DFT results

barium strontium tin oxide (BaSrSnO4) in Cmcm, Na_Sr defect, 1/6 substitution by PET-OMat-S (machine-learned potential) => substitution energy E_sub 3.43 eV
KZn4P3 in R-3m, S substituting for P (6-fold site), 1 in 12 by r²SCAN => substitution energy E_sub -0.12 eV
silver zinc aluminum telluride (AgZn2AlTe4) in I-42m, In_Al defect, 1/4 substitution by TPSS (remark: doubtful: it includes the strain energy of another functional's geometry) => substitution energy E_sub 0.41 eV
yttrium scandium indium telluride (YSc2In3Te6) in C2/m, I_Te defect (site 1 of 2), 1/18 substitution by SevenNet-0 (machine-learned potential) => substitution energy E_sub -0.36 eV
MoSi2-type PdTi2 in I4/mmm, Rh_Pd defect, 1/9 substitution by HSE => substitution energy E_sub -0.59 eV
tetragonal scheelite VBiO4, Cr_V defect, 1/4 substitution by r2SCAN+rVV10 => substitution energy E_sub 2.63 eV
Pt5Se7Te3 in P1, Br substituting for Te (site 3 of 3), 1 in 6 by r2SCAN+D3(BJ) => substitution energy E_sub 0.52 eV
A15 PtNb3, Sr_Nb defect, 1/24 substitution by r2SCAN+D3(BJ)-ATM => substitution energy E_sub 3.19 eV
cesium sodium iron bromide (Cs2NaFeBr6) in I4/mmm, Rb_Cs defect, 1/6 substitution by GGA-PBEsol (remark: not the ground state) => substitution energy E_sub 0.26 eV
bismuth selenide (Bi3Se4) in R-3m, P_Se defect (6-fold site), 1/16 substitution by rVV10 => substitution energy E_sub 0.52 eV
calcium chromium fluoride (CaCrF5) in C2/c, O_F defect (site 2 of 3), 1/20 substitution by GGA-PBEsol => substitution energy E_sub 1.89 eV
PuOsB2 in Pnma, W substituting for Pu, 1 in 8 by GGA-PBEsol => substitution energy E_sub 2.24 eV
Pd-Ni compound PdNi6 in I4/mmm, Cd_Pd defect, 1/5 substitution by MACE-MPA-0 (machine-learned potential) => substitution energy E_sub 0.16 eV
LaSF in P-6m2, Se_F defect, 1/18 substitution by WC (remark: doubtful: it includes the strain energy of another functional's geometry) => substitution energy E_sub 6.96 eV
zirconium silicide (Zr2Si) in I4/mcm, La_Zr defect, 1/16 substitution by r²SCAN => substitution energy E_sub 1.79 eV
SbTeSe in C2/m, Pb_Sb defect, 1/12 substitution by HSE => substitution energy E_sub 0.23 eV
aluminum oxide (Al2O3) in Pbcn, Te_Al defect, 1/16 substitution by SevenNet-l3i5 (machine-learned potential) => substitution energy E_sub 8.63 eV
ruthenium iridium oxide (RuIrO4) in Cmmm, Cl_O defect (next to 2 Ir and 1 Ru), 1/16 substitution by vdW-DF-cx (remark: doubtful: it includes the strain energy of another functional's geometry) => substitution energy E_sub 2.84 eV
ZrMo2ReS8 in Pmm2, In substituting for Mo (site 2 of 2), 1 in 4 by BEEF-vdW (remark: doubtful: it includes the strain energy of another functional's geometry) => substitution energy E_sub 3.10 eV
cadmium zinc telluride (CdZn2Te3) in Cc, Hg_Cd defect, 1/6 substitution by r²SCAN => substitution energy E_sub 0.74 eV
Ba-Pt-Cu compound Ba2PtCu in R3m, Zr_Ba defect (site 1 of 2), 1/14 substitution by HSE => substitution energy E_sub 1.21 eV
Ca-Pt-Au compound CaPt4Au8 in C2/m, Ag_Au defect (next to 6 Au and 4 Pt), 1/16 substitution by r²SCAN => substitution energy E_sub 0.02 eV
bismuth gallium oxide (BiGaO3) in R-3, N_O defect, 1/24 substitution by r2SCAN+D4 => substitution energy E_sub 4.69 eV
inverse perovskite InTi3N, Rh_Ti defect, 1/24 substitution by r2SCAN+rVV10 => substitution energy E_sub 0.89 eV